Simulation summary

According to r2SCAN+rVV10, pseudomorphic Au on Re(0001) has a biaxial misfit strain relative to the film's own fcc (111) plane (tensile positive) of -5.1 %.
At the r2SCAN+rVV10 level, a pseudomorphic Pd overlayer on Al(100) shows a biaxial misfit strain relative to the film's own fcc (100) plane (tensile positive) of 2.5 %.
At the r2SCAN+rVV10 level, Zr grown pseudomorphically on monolayer WS2 shows an epitaxial strain vs. relaxed hcp (0001) of the film material (tension > 0) of -2.0 %.
At the r2SCAN+rVV10 level, a pseudomorphic Al overlayer on Mo(100) shows a biaxial misfit strain relative to the film's own fcc (100) plane (tensile positive) of 11.4 % and an in-plane misfit strain with respect to bcc (100) of the same atomic volume (positive in tension) of -0.7 %.
According to r2SCAN+rVV10, a pseudomorphic Al overlayer on Ti(0001) has a biaxial misfit strain relative to the film's own fcc (111) plane (tensile positive) of 3.8 %.
At the r2SCAN+rVV10 level, a pseudomorphic Re overlayer on Zr(0001) shows an epitaxial strain vs. relaxed hcp (0001) of the film material (tension > 0) of 17.5 %.
At the r2SCAN+rVV10 level, pseudomorphic Al on Rh(111) shows a biaxial misfit strain relative to the film's own fcc (111) plane (tensile positive) of -5.0 %.
According to r2SCAN+rVV10, a pseudomorphic Mg overlayer on Hf(0001) has an epitaxial strain vs. relaxed hcp (0001) of the film material (tension > 0) of 0.3 %.